First-principles data

Q: What does r2SCAN give for Sn incorporated on the Ir sublattice in Ir1 Nb1 (P4/mmm, #123) (on 1 of 16 sublattice sites) (remark: doubtful)?
A: The substitution energy is 0.7 eV.

Q: What does optPBE-vdW give for Cl incorporated on the F sublattice in F1 N1 Pd1 (P$\bar{1}$, #2) (on 1 of 12 sublattice sites) (remark: doubtful: it includes the strain energy of another functional's geometry)?
A: The substitution energy is 1.3 eV.

Q: What does HSE06 give for Bi substituting for Ge in Mg4Ir2GeSi (P-6m2) (1 in 4) (remark: doubtful: it includes the strain energy of another functional's geometry)?
A: The substitution energy is 1.7 eV.

Task: estimate the TM result for Hf incorporated on the Fe sublattice in L12 Ni$_{3}$Fe (on 1 of 8 sublattice sites) (remark: doubtful: it includes the strain energy of another functional's geometry).
Answer: substitution energy -0.9 eV

Task: estimate the MACE-MPA-0 (machine-learned potential) result for S incorporated on the O sublattice in O3 Ru1 (P6$_{3}$22, #182) (on 1 of 18 sublattice sites).
Answer: substitution energy -0.2 eV

Task: estimate the r2SCAN result for Zn substituting for Mg in Li2MgCl4 (Cmmm) (1 in 4).
Answer: substitution energy 2.5 eV

Q: What does r²SCAN+D3(BJ)-ATM give for N incorporated on the O sublattice in At2 Bi3 Li1 O4 (C2, #5) (on 1 of 12 sublattice sites)?
A: The substitution energy is 4.3 eV.

Task: estimate the r2SCAN result for Pt substituting for Ag in Pd4AgZn5 (P4/mmm) (1 in 4) (remark: doubtful: it includes the strain energy of another functional's geometry).
Answer: substitution energy -1.3 eV